[scalar-relativistic r²SCAN] isolated neutral Si–Ge atom pair, Si → Ge (at rest), vs. E_lab, classical scattering on the repulsive part of V(r), lowest state found (remark: not checked against measurements): stopping cross section due to elastic nuclear collisions at 139 eV = 174 eV Å², stopping cross section due to elastic nuclear collisions at 416 eV = 306 eV Å², stopping cross section due to elastic nuclear collisions at 1387 eV = 524 eV Å², stopping cross section due to elastic nuclear collisions at 4160 eV = 730 eV Å²
[r²SCAN + one-dimensional multiphonon theory with HSE06 coupling] monoclinic HfO2 (P2_1/c, No. 14), Ru interstitial defect, N↑ − N↓ equivalent to 0 μB at q = 0 and 1 μB at q = -1, higher-lying local minimum at q = 0 (remark: a lower electronic state was found; one charge is never the lowest (negative U); from an extrapolated curve; such values missed their lab check badly, and real capture can be far faster): electron capture cross-section σ_n at 300 K via direct multiphonon emission, defect charge q = 0 before capture = 1.3e-15 cm²